PBEsol on HSE06 geometries gives nitrogen-site oxygen next to a nitrogen vacancy defect (ON–VN) in β-Si3N4 [P63/m, hexagonal] (charge -1, spin 1/2, on the N site with 3 Si at a mean 1.73 Å and the N site with 3 Si at a mean 1.74 Å, about Cs symmetry, nucleus: N with 3 Si at 1.68 to 1.73 Å, 3.23 Å from the atom with the most spin, mean of 2 alike) an isotropic ¹⁴N hfcc of 1.93 MHz, a ¹⁴N dipolar HFCC A_dip (A∥ = A_iso + 2A_dip) of 0.24 MHz, a ¹⁴N quadrupole coupling constant e²qQ/h of -1.68 MHz and a ∫(ρ↑ − ρ↓) dV over the atom's Voronoi cell of 0.005 electrons.
r²SCAN on HSE06 geometries predicts that the hydrogen interstitial (H(i)) in 2H-AlN (charge 0, spin 1/2, about C3v symmetry, nucleus: N with 4 Al at 1.88 to 1.90 Å, 2.33 Å from the atom with the most spin, mean of 3 alike) (remark: this charge is never the stable one; in a test radical the isotropic part was over 25% off the all-electron value) has an isotropic ¹⁴N hfcc of 9.29 MHz and a ¹⁴N dipolar HFCC A_dip (A∥ = A_iso + 2A_dip) of 3.10 MHz.
DD-PBE0 on HSE06 geometries predicts that a gallium–nitrogen divacancy (VGa–VN) in wurtzite GaN (charge +3, spin 3/2, about Cs symmetry, nucleus: N with 3 Ga at 1.93 to 1.94 Å, with the most spin, mean of 3 alike) (remark: a state with opposed spins is lower; the ground state is unsure) has an isotropic ¹⁴N hfcc of 10.2 MHz, a ¹⁴N dipolar HFCC A_dip (A∥ = A_iso + 2A_dip) of 12.8 MHz, a ¹⁴N quadrupole coupling constant e²qQ/h of 4.42 MHz and a ∫(ρ↑ − ρ↓) dV over the atom's Voronoi cell of 0.861 electrons.
HSE06 hybrid DFT gives O on N's site next to interstitial H in Si2N2O [Cmc21] (charge -1, spin 1/2, about C1 symmetry, nucleus: N with 3 Si at 1.72 to 1.81 Å, 3.58 Å from the atom with the most spin) (remark: this charge is never the stable one) an isotropic ¹⁴N hfcc of 14.0 MHz, a ¹⁴N dipolar HFCC A_dip (A∥ = A_iso + 2A_dip) of 0.79 MHz, a ¹⁴N quadrupole coupling constant e²qQ/h of -2.45 MHz, an asymmetry parameter η of 0.16, a ∫(ρ↑ − ρ↓) dV over the atom's Voronoi cell of 0.029 electrons and a local s-channel spin population (PAW-sphere projection) of 0.004 electrons.